DFT results

scandium rhenium silicide (ScRe2Si2) in Pmmn, #59 by r2SCAN meta-GGA => net magnetization 0.00 μ_B/atom
Lu8B18O27Cl24 in P3, #143 by r²SCAN+rVV10 => net magnetization 0.00 μ_B/atom
Be2PN3 in Cmc21 by DFT (PBE) => net magnetization 0.00 μ_B/atom
intermetallic SrCuAl2 in Cmcm, #63 by r2SCAN meta-GGA => net magnetization 0.00 μ_B/atom
Nb2VCo in P-6m2 by r2SCAN meta-GGA => net magnetization 0.00 μ_B/atom
cesium silver gold chloride (Cs2AgAuCl6) in P-1, #2 by r²SCAN+rVV10 => net magnetization 0.00 μ_B/atom
β-sodium aluminate by DFT (PBEsol) => net magnetization 0.00 μ_B/atom
RaBa2Cl6 in Immm by r²SCAN+rVV10 => net magnetization 0.00 μ_B/atom
calcium copper nitride (CaCuN) in P42/mmc, #131 by r2SCAN meta-GGA => net magnetization 0.00 μ_B/atom
RbICl in P-1, #2 by DFT (PBE) => net magnetization 0.00 μ_B/atom
lanthanum magnesium ruthenium oxide (LaMg2RuO6) in R-3, #148 by r²SCAN+rVV10 => net magnetization 0.00 μ_B/atom
lithium chromium oxide (Li2CrO3) in C2/c, #15 by r²SCAN+U => net magnetization 0.00 μ_B/atom